Computed values

gaseous SiHClBrI⁻, doublet, anion of: bromochloroiodosilane by ωB97X-D3(BJ) → Br-Si-I angle 154 degrees, Cl-Si-H angle 102 degrees, Cl-Si-I angle 100 degrees, H-Si-I angle 95 degrees